Calculated properties

Within DFT-r2SCAN, W3MoO12 (space group I4mm) (+1% biaxial strain in the (110) plane) (remark: doubtful) is found to have a hole mass (harmonic mean over directions) of 1.604 m_e.